AM05 run on monoclinic Mg5NiO6 in No. 12 finished: net magnetic moment μ = 0.17 μB/atom
r2SCAN run on VCrIr3Ni3 in P-6m2 (remark: doubtful: two programs disagree under PBEsol) finished: net magnetic moment μ = 0.39 μB/atom
r2SCAN+rVV10 run on tetragonal FePt2Rh in No. 119, at 4 GPa finished: net magnetic moment μ = 1.11 μB/atom
mBEEF run on HfRePtSe6 in P3m1, on the lattice of HfZrPtSe6 finished: net magnetic moment μ = 0.29 μB/atom
optB88-vdW run on tetragonal Fe3Ir4Ga in No. 123 finished: net magnetic moment μ = 1.49 μB/atom
r2SCAN+rVV10 run on tetragonal RbMnSe2 in No. 119 finished: net magnetic moment μ = 1.00 μB/atom
r2SCAN+SOC run on cubic Mn3Ir in No. 221 finished: net magnetic moment μ = 3.13 μB/atom
MS-B86bl run on tetragonal VPd2Pt in No. 123 finished: net magnetic moment μ = 0.30 μB/atom
r2SCAN+D3(BJ)-ATM run on monoclinic Mg2Sc2MoWO8 in No. 12, at 15 GPa (remark: not the ground state) finished: net magnetic moment μ = 0.00 μB/atom
r2SCAN+rVV10 run on cubic MnPd2Cu in No. 225 finished: net magnetic moment μ = 1.16 μB/atom
LDA run on tetragonal FeNiCu2 in No. 99 finished: net magnetic moment μ = 0.71 μB/atom
r2SCAN run on CdGdPtGe2 in I-4m2 finished: net magnetic moment μ = 1.41 μB/atom
r2SCAN run on ZrTiCl5F in I4mm (remark: not the ground state) finished: net magnetic moment μ = 0.25 μB/atom
DD-RSH-CAM run on cubic NbFeP in No. 216, on the lattice of NbFeAs finished: net magnetic moment μ = 0.00 μB/atom
mBEEF run on orthorhombic Mn3Ga2Al in No. 65 finished: net magnetic moment μ = 1.40 μB/atom
r2SCAN run on tetragonal FeRh2In in No. 123 finished: net magnetic moment μ = 1.18 μB/atom
WC run on CaInVF6 in P312, -1.5% uniaxial strain along [0001] finished: net magnetic moment μ = 0.22 μB/atom
WC run on tetragonal MnNi4 in No. 87 finished: net magnetic moment μ = 1.11 μB/atom [experiment: Ni0.8Mn0.2 (alloy): saturation moment per atom = 0.43 μB (96 K, at elevated temperature, not extrapolated to 0 K, magnetization)]
r2SCAN run on rhombohedral Na2NiO2 in No. 166, on the lattice of Ag2NiO2 finished: net magnetic moment μ = 0.27 μB/atom
r2SCAN run on Fe5Al2 in R-3m finished: net magnetic moment μ = 1.74 μB/atom
LDA run on tetragonal Mg2CoAg in No. 123, on the lattice of Mg2PtAg finished: net magnetic moment μ = 0.04 μB/atom
HSE06 run on orthorhombic MoAu3 in No. 59 finished: net magnetic moment μ = 0.78 μB/atom
PBEsol+SOC run on tetragonal MoCo4Al3 in No. 123 finished: net magnetic moment μ = 0.38 μB/atom
LDA (VWN) run on cubic Co4Al3Si in No. 229 finished: net magnetic moment μ = 0.13 μB/atom